Simulation summary

diamond cubic Si in Fd-3m, interstitial C next to interstitial N, charge -1 by r²SCAN (remark: such values missed their lab check; one k-point can split like atoms by about 0.3 eV; the frozen core may make Si's shifts 10 to 20% too large) → initial-state Si 2p core-level binding-energy shift relative to the perfect crystal, averaged over 2 atoms 1.2 Å from the defect center -0.48 eV, Si 2p binding energy shift from the defect-free crystal in the initial-state approximation, for one atom 3.0 Å from the defect centre (lower value of 2 site types at this distance) -0.68 eV, initial-state ΔE_B(Si 2p) w.r.t. perfect crystal (one atom at r = 3.0 Å from defect center, higher-valued of 2 site types at this r) -0.04 eV, initial-state Si 2p core-level binding-energy shift relative to the perfect crystal, averaged over 4 atoms 3.1 Å from the defect center -0.60 eV, initial-state Si 2p core-level binding-energy shift relative to the perfect crystal, averaged over 2 atoms 4.1 Å from the defect center -0.34 eV, initial-state Si 2p core-level binding energy shift relative to the pristine crystal, averaged over 2 atoms at 4.2 Å from the defect center (lower value of 2 inequivalent site types at that distance) -0.52 eV